Task: estimate the DFT-HSE06 result for tetragonal AgPd5Se (P4/mmm).
Answer: calculated band gap 0.00 eV

Task: estimate the GLLB-SC result for triclinic Tl2GeSe3 (P-1) (+1.5% equibiaxial strain in (001), other strain components zero).
Answer: calculated band gap 2.21 eV
When unstrained Tl2GeSe3 (triclinic, P-1) is measured, the band gap is 1.7 eV.

Task: estimate the PBEsol+DMFT result for HfMnRhFe (P-42m).
Answer: calculated band gap 0.00 eV

Task: estimate the DFT (LDA) result for tetragonal Sn2LaKO6 (P4/mmm).
Answer: calculated band gap 1.41 eV